Simulation summary

Calculations on the neutral V_In defect (site 6 of 6) in In6N5As in P3m1, no. 156 (36-atom cell) with PBEsol+D3 (remark: doubtful: the moment doesn't fit the electron count, so bands are partly filled on this k-mesh) yield a total magnetic moment per cell of 1.422 Bohr magnetons and a maximum site-projected spin moment of 0.491 Bohr magnetons.
Calculations on the (11-20) surface of MgHgZn2Te4 in P3m1 (11.0 Å film) with PET-OMat-S+D3(BJ) (machine-learned potential) yield a specific surface energy of 0.3 J m⁻².
With PET-OMat-S (machine-learned potential), we obtain for the (010) surface of Cd3SSeTe in Cc (3.8 Å film) a specific surface energy of 0.2 J m⁻².
With DFT-PBEsol, we obtain for the neutral V_Fe defect in AuPd2Fe in P4/mmm, no. 123 (32-atom cell, from the pure elements) a formation energy E_f of 1.5 eV.
Calculations on the PtCo2Fe(100) surface in I-4m2, no. 119 (7.2 Å film) with DFT-HSE06 yield a total magnetic moment per atom of 1.9 Bohr magnetons per atom.
Calculations on P substituting for O (site 2 of 5) in Li4MoO5 in P-1 (1 in 20) with DD-PBE0 yield a calculated energy separation between the highest filled and lowest empty states of 2.210 eV and a total magnetic moment per cell of 1 Bohr magnetons.
Calculations on the (001) surface of MnSe2O5 in C2/c (5.1 Å film) with DFT-HSE06 yield a total magnetic moment per atom of 0.6 Bohr magnetons per atom.
With DFT-PBEsol, we obtain for Pd4W in I4/m, no. 87 an average volume per atom of 15 Å^3/atom.
With HISS, we obtain for the CoScC2(100) surface in P4/nmm, no. 129 (11.6 Å film) an electron work function of 3.6 eV.
With DFT-PBEsol, we obtain for B24C5As in Cm, no. 8 (middle pair) (remark: doubtful: the cells may differ in a second way, such as a distortion that only some of them made, so their differences needn't come from the stated change) a calculated largest eigenvalue gap in the neighborhood of the Fermi level of 0.678 eV and a calculated energy separation between the highest filled and lowest empty states of 0.678 eV.
With DFT-PBEsol, we obtain for the HgLiFrSe2(100) surface in I-4m2, no. 119 (6.6 Å film) a valence band maximum below the vacuum level of 4.5 eV.
Calculations on a sheet of LaAt3 in Cmcm (2 layers) with r²SCAN+D4 yield a cleavage energy of 0.2 J m⁻².
Calculations on a 2D sheet of Mg2SeI2 with HISS yield a valence band maximum below the vacuum level of 7.2 eV.
Calculations on Ni2PtCo2 in I4/mmm, no. 139 with EAM (force field) yield a modulus of rigidity (Hill average) of 57.62 GPa, a VRH-averaged elastic modulus E of 156.5 GPa, a C11 of 279.1 GPa, a C12 of 119.6 GPa, a C13 of 166.9 GPa and a C33 of 198.3 GPa.
With HSEsol, we obtain for Pb2SnS2Te in P-3m1 a calculated minimum direct energy gap of 0.516 eV.
Calculations on the IrTi2Si2(010) surface in C2/m, no. 12 (7.7 Å film) with DFT-r2SCAN yield an electron work function of 4.6 eV.
With DFT-r2SCAN, we obtain for the neutral Zr_Os defect in OsZrAs in P31m, no. 157 (27-atom cell) an average outward relaxation of the first-neighbor shell around the defect of 0.055 Å and a maximum host-atom displacement Δr_max of 0.372 Å.
With PET-MAD-S 1.6 (machine-learned potential), we obtain for Al5NAs4 in Cm, no. 8 an E_form of -0.6 eV per atom.
Calculations on the (100) surface of RhPt3 in I4/mmm (7.8 Å film) with DFT-PBEsol yield an electron work function of 5.6 eV.
With DFT (LDA), we obtain for the neutral V_Sc defect (next to 4 Pt and 4 Ru) in PtRu2Sc3 in P-3m1, no. 164 (36-atom cell) an electronic DOS in a window of about ±0.4 eV centered on the Fermi energy of 0.554 states/eV per atom.
Calculations on Sc6AlN7 in I4/mmm with DFT-PBEsol yield an incompressibility of 215 GPa.
Calculations on the (100) surface of Ba2CdB2O6 in C2/m (8.5 Å film) with HSE03 yield a calculated band-gap energy of 3.8 eV.
With DFT-r2SCAN, we obtain for the (10-11) surface of Pu2O3 in P-3m1 (8.5 Å film) a maximum site-projected spin moment of 5.070 Bohr magnetons.
With HSE03, we obtain for the ScLuY2O6(001) surface in P21/c, no. 14 (8.6 Å film) an electron affinity (EA) of 2.2 eV.
With DFT-r2SCAN, we obtain for the (100) surface of CaRhGa3 in I4mm (12.6 Å film) (remark: doubtful: the cell's symmetry or starting geometry may have kept it from a lower structure) a specific surface energy of 1.1 J m⁻².
With DFT-r2SCAN, we obtain for the Ge_Al defect in AlGa2AsSb2 in Cm, no. 8 (1 in 6) (remark: doubtful: the k-mesh, or the interpolation on it, may be too coarse) a relative change in volume per atom of 0.893 %.
With DFT-HSE06, we obtain for In2Ag4Au5 in Pbam, no. 55 a calculated band-gap energy of 0.0 eV.
With DFT-PBEsol, we obtain for the Al4Ca(100) surface in I4/mmm, no. 139 (8.6 Å film) a calculated band-gap energy of 0.0 eV.
With DFT-PBEsol, we obtain for the Te_Al defect in AlAgS2 in P3m1, no. 156 (25% Te) an a-axis length of 3.630 Å, a length of lattice vector c of 6.688 Å, a ⟨d⟩ from the doped site to its 6 NNs of 2.699 Å and a relative change in volume per atom of 6.769 %.
With DFT-r2SCAN, we obtain for the neutral V_Ga defect in GaAgSe2O8 in C2/m, no. 12 (48-atom cell) a total magnetic moment per cell of 3 Bohr magnetons and a maximum site-projected spin moment of 0.444 Bohr magnetons.
With DFT-HSE06, we obtain for LaK3F6 in C2/m, no. 12 a calculated band-gap energy of 7.9 eV.
With EV93, we obtain for the neutral V_Rh defect in Rh2YCa in P4/mmm, no. 123 (32-atom cell) an electronic DOS in a window of about ±0.4 eV centered on the Fermi energy of 0.428 states/eV per atom.